Simulation summary

In<sub>2</sub>Ga<sub>2</sub>S<sub>3</sub>Te (Pm, No. 6), point defect Hg<sub>In</sub> (6-fold site), 1-in-8 replacement
functional: DFT-PBEsol
remark: doubtful: it relaxed to a cell whose proportions differ from the given one's by over 8%
ΔE<sub>sub</sub>: 0.70 eV

Ge<sub>2</sub>N<sub>2</sub>O (Cm, No. 8), point defect Ir<sub>Ge</sub>, 1-in-12 replacement
functional: DFT-HSE06
ΔE<sub>sub</sub>: 5.00 eV

SrNi<sub>2</sub>Si<sub>2</sub>N (I4/mmm, No. 139), point defect Ca<sub>Sr</sub>, 1-in-5 replacement
functional: PET-OMAD-S (machine-learned potential)
ΔE<sub>sub</sub>: -0.06 eV

Ga<sub>4</sub>NPAs<sub>2</sub> (I-42m, No. 121), point defect Ge<sub>Ga</sub>, 1-in-16 replacement
functional: r2SCAN+rVV10
remark: doubtful
ΔE<sub>sub</sub>: 1.42 eV